Calculated properties

Q: What does r2SCAN+rVV10 give for one Cd atom on free-standing monolayer GaS with one S vacancy in the upper face (where it lands from above, in a periodic sheet of 63 atoms)?
A: The highest filled level relative to the vacuum (on the atom's side) is -5.68 eV and the lowest empty level relative to the vacuum (on the atom's side) is -4.07 eV.

Task: estimate the HSE06+rVV10 on r2SCAN+rVV10 geometries result for one Pb atom on free-standing monolayer 1H-WSe2 with O in place of one Se of the upper face (where it lands from above, in a periodic sheet of 81 atoms).
Answer: highest filled level relative to the vacuum (on the atom's side) -4.15 eV and lowest empty level relative to the vacuum (on the atom's side) -3.48 eV

Task: estimate the HSE06+rVV10 on r2SCAN+rVV10 geometries result for one V atom on substrate-free monolayer 1H-MoSe₂ with a Mo-centred vacancy complex that includes all six Se neighbours, three from each face (as adsorbed, periodic sheet model with 74 atoms).
Answer: highest filled level relative to the vacuum (on the atom's side) -5.54 eV and lowest empty level relative to the vacuum (on the atom's side) -4.84 eV

Q: What does r2SCAN+rVV10 give for a lone chromium (Cr) atom on free-standing pristine monolayer 1H-WSe₂, lattice stretched 6% in both in-plane directions (as adsorbed, periodic sheet model with 81 atoms) (remark: the spin state depends on the k-mesh)?
A: The highest filled level relative to the vacuum (on the atom's side) is -4.37 eV and the lowest empty level relative to the vacuum (on the atom's side) is -4.26 eV.